Calculated properties

## substitutional Zr on the Ti site in amorphous Ti42Si8N50, averaged over the different sites
RPBE on r2SCAN geometries results
remark: not checked against measurements; a learned potential made the glass; sites were chosen for an easy hop of the host's atom
solute–vacancy binding energy for an adjacent Ti vacancy (positive = attraction): 0.02 eV
migration barrier into a neighboring Ti vacancy: 0.73 eV

## substitutional Ge on the Ti site in amorphous Ru50Ti50, averaged over the different sites
r2SCAN results
remark: not checked against measurements; a learned potential made the glass; only 1 site gave a value; sites were chosen for an easy hop of the host's atom
solute–vacancy binding energy for an adjacent Ti vacancy (positive = attraction): 0.27 eV
migration barrier into a neighboring Ti vacancy: 0.99 eV

## substitutional Be on the Ti site in amorphous TiB2, averaged over the different sites
PBEsol on r2SCAN geometries results
remark: not checked against measurements; a learned potential made the glass; some hops differ from the host atom's; sites were chosen for an easy hop of the host's atom
solute–vacancy binding energy for an adjacent Ti vacancy (positive = attraction): 0.06 eV

## substitutional Bi on the Ti site in amorphous Ti38B25N37, averaged over the different sites
PBEsol on r2SCAN geometries results
remark: not checked against measurements; a learned potential made the glass; some hops differ from the host atom's; only 2 sites gave a value; sites were chosen for an easy hop of the host's atom
solute–vacancy binding energy for an adjacent Ti vacancy (positive = attraction): 0.60 eV
ΔQ relative to Ti self-diffusion (ΔEm − Eb, vacancy mechanism, Eb > 0 for attraction): -1.35 eV